formula; symmetry; system; experiment; method; remark; magnetic moment [μ_B/atom]
vanadium silicide (VSi2); -; (0001) thin film, about 10 Å thick; -; WC; -; 0.16
(001) bcc Fe surface; Im-3m; 8.4 Å film; -; WC; -; 2.49
CrOCl; Pmmn; sheet, 1 layer; -; DFT-r2SCAN; -; 1.00
(111) fcc Co surface; -; 12.2 Å film; -; DFT-r2SCAN; -; 1.80
Rh-Co compound RhCo; Pmmn; -; -; DFT (LDA); -; 0.83
tungsten molybdenum chromium nitride (W2MoCrN4); Cm; -; -; DFT-PBE; -; 0.22
TiS; -; (10-10) film, about 8 Å thick, with Te for the outermost S; -; DFT-r2SCAN; -; 0.34
(101) L10 FeNi surface; -; 16.5 Å film; -; DFT-r2SCAN; -; 1.80
NiAs-type CrTe; -; -; saturation moment per atom = 1.2 μB (hexagonal pyrrhotite structure, 0 K); DFT (LDA); -; 1.83
MnNiAl2; P4/mmm; (110) surface, 5.9 Å film; -; rev-vdW-DF2; -; 0.59
(11-20) Mn2SeTe surface; R3m; 4.2 Å film; -; DFT-PBEsol; not the ground state; 2.48
CdCl2-type NiI2; R-3m; -; -; LDA (VWN); not the ground state; 0.62
Ruddlesden-Popper FeSr2O4; -; -; -; DFT-PBE; -; 0.47
NdB6; Pm-3m; -; -; DFT-PBEsol; -; 0.49
(110) D03 Fe3Si surface; -; 5.9 Å film; -; DFT-PBE; -; 1.59
(10-10) L11 CuNi surface; -; 3.6 Å film; -; AM05; -; 0.25